Calculated properties

We ran r²SCAN on tetragonal PbTeO₃ and found that its wavenumber ν̃ of the most intense IR line is 643 cm-1, its maximum IR mode intensity is 1608 km/mol, its total IR intensity is 4047 km/mol and its highest infrared-active longitudinal optical mode frequency is 761 cm-1.
We ran r²SCAN+U and HSE06 on HoFeO₃ perovskite and found that its wavenumber ν̃ of the most intense IR line is 322 cm-1, its maximum IR mode intensity is 952 km/mol, its total IR intensity is 4913 km/mol and its highest infrared-active longitudinal optical mode frequency is 671 cm-1.
We ran r²SCAN+rVV10 and r²SCAN on the tungsten molybdenum sulfide W₂MoS₆ in P3m1, trigonal and found that its wavenumber ν̃ of the most intense IR line is 385 cm-1, its maximum IR mode intensity is 38.5 km/mol, its total IR intensity is 58.4 km/mol and its highest infrared-active longitudinal optical mode frequency is 473 cm-1.
We ran r²SCAN on half-Heusler HoNiBi and found that its wavenumber ν̃ of the most intense IR line is 168 cm-1, its maximum IR mode intensity is 289 km/mol, its total IR intensity is 306 km/mol and its highest infrared-active longitudinal optical mode frequency is 179 cm-1.